Q: What does LC-ωPBE-D3(BJ)/SMD//B3LYP-D4 give for B–O bond scission by HF(aq) in the B(OH)2-OSi(OH)3 cluster model of borosilicate glass (1 M etchant, 2 more waters treated explicitly, associative channel) (remark: this method missed its lab check; in ωB97M-V/SMD it lies below a neighboring minimum, so is no barrier from that side)?
A: The ΔG of TS2 vs. separated reactants (H transfer, 25 °C) is 33.6 kJ/mol.

Q: What does PBE0-D3(BJ) on a saddle from the learned potential OrbMol-v2 give for the gas-phase ligand exchange Mo(CH2CHCH2)Cp(CO)2 + SiH2I2 → MoCpI(CO)2 + SiH2ICH2CHCH2 (remark: not checked against measurements; DFT didn't confirm this saddle)?
A: The saddle-point electronic energy on the singlet PES relative to the reactant asymptote is 106.3 kJ/mol.

Task: estimate the HSE06-D3(BJ)//r²SCAN+rVV10 result for the ligand transfer O* + COCl2 → O-COCl* + Cl*, which hands Cl to a top Hf atom (originally bonded to 6 O) on bare monoclinic HfO2(-111) (1.31 nm² cell) (remark: not checked against measurements; a lower path may exist; the saddle may be that of another motion).
Answer: activation barrier relative to the adsorbed state 0.16 eV, transition state energy with respect to the separated reactants -0.72 eV, activation energy of the reverse reaction 2.33 eV and Ea,overall (largest rise from any state to a later one) 0.16 eV

Q: What does a mean-field microkinetic model on optB88-vdW//rev-vdW-DF2 (worse than guessing on published processes) give for thermal ALD of Mo5Si3 on Si-terminated Mo5Si3(110) using MoCl4 and then SiH2I2 (doses: 10 Pa for 2 s then 100 Pa for 10 s, with 5 s purges) (remark: this model missed its lab check; some by-products' volatility is assumed; self-limited growth, off the film's composition)?
A: The net growth per cycle of molybdenum at a deposition temperature of 300 °C is 1.3 atoms/nm² and the net growth per cycle of silicon at a deposition temperature of 300 °C is 2.6 atoms/nm².

Task: estimate the r2SCAN meta-GGA result for zinc oxide in P63mc, hexagonal (wurtzite, uniaxial tension along [2-1-13], all other stress components relaxed).
Answer: stiffness of the softest long-wavelength acoustic mode at a tensile strain of 17.5% 13.4 GPa

Task: estimate the r2SCAN meta-GGA result for interstitial O near the interface of SiO2 on the polar faces of Al0.25Ga0.75N (0.4 Å into the amorphous SiO2 from interface 2, the N face, (000-1), of Al0.25Ga0.75N against SiO2, bonded to 1 N + 1 Si at charge +1, bonded to 1 Al + 1 Ga + 1 Si at charge -2, Fermi level at the VBM of Al0.25Ga0.75N, against O2 molecules) (remark: one site in one model; not checked against measurements).
Answer: ΔEf, charge state 0 -0.13 eV and ΔEf, charge state -1 2.62 eV

Q: What does HSE06 hybrid DFT give for substitutional C adjacent to a F interstitial (C_{Ge}–F_{i}) in diamond-cubic germanium (at the measured lattice, charge -1, C2v symmetry, local vibrational mode: the 3rd highest of 3) (remark: the cell may be too small)?
A: The harmonic frequency calculated in the 64-atom host supercell with one k-point is 493 1/cm.

Q: What does BEEF-vdW + harmonic transition-state theory on rescaled rev-vdW-DF2 geometries and vibrations give for outward diffusion of H at the TiN(100) surface (1.4 H atoms per nm², from the lowest-energy site 2.15–4.3 Å below the surface to the lowest-energy site up to 2.15 Å below it, without tunneling) (remark: not checked against measurements)?
A: The log₁₀[k(200 °C)/s⁻¹] is 5.9, the log₁₀[k(300 °C)/s⁻¹] is 7.2 and the log₁₀[k(400 °C)/s⁻¹] is 8.1.

Q: What does optB88-vdW//rev-vdW-DF2 give for CH3CH2I(ads) → CH2CH2I(ads) + H(ads) on acetylacetonate-covered Ru(0001) (2.5 ligands/nm²) (1.59 nm² cell, acac: acetylacetonate) (remark: the same calculation in rev-vdW-DF2 missed its lab check on clean surfaces' barriers; the barrier may be too high, as the path starts above the reactants' lowest state; the clean surface's cell may differ in width; the clean surface's value is doubtful)?
A: The ETS(covered) − ETS(clean), both relative to the gas phase is 1.73 eV.

Q: What does B3LYP-D4/C-PCM give for Al–As bond cleavage in AlCl2(H2O)-AsH2 (a cluster model of AlAs) by HCl in aqueous solution (3 more waters included explicitly, 1 mol dm⁻³ etchant with its components already associated, metal first takes up the new ligand) (remark: this method missed its lab check; the metal has fewer neighbors than in many solids, so may react far more easily than its film; the metal may hold too few waters; ωB97M-V's barriers on metals are below measured ones)?
A: The Gibbs free energy at 25 °C of the upper point relative to the lower point (points taken from the ωB97M-V barrier) is 44.2 kJ/mol.

Q: What does rev-vdW-DF2 give for H transfer to the surface (SiH2I2* → SiHI2* + H*) on the Si-terminated CoSi2(111) slab with a preadsorbed I layer of 6.3 atoms nm⁻² (in-plane cell area 1.12 nm²) (remark: not checked against measurements; the layer rearranges into a lower form than its reference; the layer has a lower arrangement that the search missed)?
A: The energy change of the surface reaction, each species adsorbed on its own is -0.05 eV.

Task: estimate the binary-encounter-Bethe (BEB) theory on G0W0 levels//ωB97X-D3(BJ) result for gaseous C2H6 (name: ethane) (remark: not checked against measurements).
Answer: incident electron energy at maximum ionization cross section 74 eV

Q: What does HSE06 hybrid DFT give for a H interstitial (H_{i}) in cubic yttria (overall spin moment 0 μB when the defect charge is +1, 1 μB when it is 0) (remark: one charge is never the lowest (negative U))?
A: The transition level ε(1+/0) measured from the VBM is 5.10 eV and the transition level ε(1+/0) measured down from the CBM is 0.56 eV.

Task: estimate the r²SCAN+rVV10 result for the reaction Al-O + HCl → Al-Cl + H-O of one molecule with one Al-O bond in LaAlO3 in the amorphous state (for cleavage of one typical Al–O bond of length 1.76 Å, Al center bound to 4 O, departing O bound to 2 Al and 1 La, angles at O of 120° and 134° to the bond) (remark: a learned potential made the glass; other bonds change too; the molecule falls apart with no barrier; the attacked bond doesn't fully break).
Answer: zero-point contribution to the energy of reaction (referenced to the isolated molecule and pristine glass) 0.17 eV

Task: estimate the RPBE//r²SCAN+rVV10 result for the reaction 1/2 F2(g) → F(surface) on GaAs (110) surface, bare before adsorption, with 22.2 × 10¹⁴ F atoms/cm² adsorbed (surface area of 1.35 nm² per cell) (remark: r2SCAN+rVV10 missed its lab check on metals; a rebuilt layer, which a real surface needn't reach).
Answer: average reaction energy from zero to this coverage -2.92 eV and mean energy of reaction for raising the coverage from 17.7 per nm² to this value -2.73 eV

Q: What does optB86b-vdW on r²SCAN geometries give for Nb migration by the vacancy mechanism in IrAl in Pm-3m (on Al's site, paired with a vacancy of Al) (remark: the same calculation in r2SCAN missed its lab check; may not be converged with the cell's size)?
A: The Q at fixed vacancy concentration is 3.12 eV.

Task: estimate the ωB97M-V/SMD//B3LYP-D4 result for the aqueous cleavage of the Ge-O bond of Ge(GeH3)2(OH)-OGeH3 (a cluster model of germanium's native oxide) by HCl (3 further explicit waters, etchant at 1 mol/L, its parts already together, associative path) (remark: this method missed its lab check; the change with temperature is unreliable).
Answer: ΔG‡ at 80 °C (maximum rise in G from the reactants or any prior minimum) 28.3 kJ/mol and common logarithm of the transition-state theory (TST) rate per bond per second with 1 molar pre-associated etchant at 80 °C 8.7

Q: What does r2SCAN meta-GGA give for an O atom (bonded to 4 Zn; 2.87 Å from the defect) at interstitial H (charge -1; as a hydroxyl; nearest metals Zn at 2.5 Å, Zn at 2.6 Å, Ga at 2.7 Å, Zn at 2.7 Å and Ga at 2.7 Å) in amorphous ternary oxide containing gallium and zinc in a mole ratio of 1 to 2 (remark: such values missed their lab check; a learned potential made the glass; metals trap two of the electrons, and in HSE06 such forms are almost never as stable as charge +1; includes a lasting rearrangement of the glass)?
A: The ¹⁷O quadrupolar coupling constant C_Q is -2.10 MHz and the quadrupolar asymmetry parameter ηQ is 0.56.

Task: estimate the PBEsol + Kubo-Greenwood result for a random distribution of interstitial carbon in rhodium silicide in Pnma, orthorhombic (concentration of 6.0 per 100 host sites, no thermal vibrations, isotropic average) (remark: not checked against measurements; the host has few or slow carriers, so it may be off severalfold; the interstitials may not be on their most stable site; a cell changed shape, which a film might not allow).
Answer: electrical resistivity in the T → 0 limit 224 micro-ohm cm and ratio of residual resistivity ρ0 to defect content 37 μΩ cm per % of sites

Q: What does RPBE on rescaled r²SCAN geometries give for a self-supporting film (orientation (110), thickness 1.27 nm) of titanium aluminide in P4/mmm, tetragonal (9 atomic layers thick, Al-terminated on both sides, indices refer to the four-atom unit cell) (remark: a lower magnetic state may have been missed)?
A: The electronic density of states at the Fermi energy, N(EF) is 0.872 states/(eV atom).

Task: estimate the PBEsol on HSE06 geometries result for a C substitutional on O adjacent to an Y substitutional on Al (C_{O}–Y_{Al}) in α-aluminum oxide (charge +1, spin 1/2, about C1 symmetry, nucleus: Y with 6 O at 2.06 to 3.06 Å and 1 C at 2.49 Å, part of the defect, 2.49 Å from the atom with the most spin) (remark: a lower, rearranged state exists; the isotropic part lacks core polarization).
Answer: ⁸⁹Y Fermi contact coupling a_iso -19.4 MHz and A_dip(⁸⁹Y) (A∥ = A_iso + 2A_dip) -4.63 MHz

Task: estimate the r²SCAN+rVV10 result for the ligand transfer F* + Hhfac → hfac* + HF, which hands hfac to the added Ga atom (originally bonded to 6 F) on (01-12) surface of GaF3 with one extra GaF3 unit (surface area of 2.01 nm² per cell) (remark: not checked against measurements).
Answer: ΔE_min of the bound states found relative to the separated reactants -1.87 eV

Task: estimate the optB88-vdW on rev-vdW-DF2 geometries result for an ordered monolayer of the carboxylic acid C12H24O3 (R-COOH → RCOO* + H*, R = 11-hydroxyundecyl, H* on a surface anion) on clean rutile TiO2(110) (5.23 molecules per square nanometre, with 2 in the computational cell) (remark: not checked against measurements; sensitive to the slab's thickness; not every molecule is bonded to the surface; protons moved, so the layer isn't quite the equation's product).
Answer: SAM formation energy per molecule vs the unfunctionalized surface and gas-phase precursor (negative if exothermic) -2.84 eV

Task: estimate the r²SCAN+rVV10 result for NF3 on hydroxylated β-Ga2O3(010) with 5.8 μ1-OH and 5.8 bridging OH per nm² (undissociated, 0.73 molecules/nm²) (remark: at best metastable, as a reacted form is lower in r2SCAN+rVV10).
Answer: Bader net charge on the adsorbed molecule or its fragments -0.01 e and ΔE_vac on adsorption -0.05 eV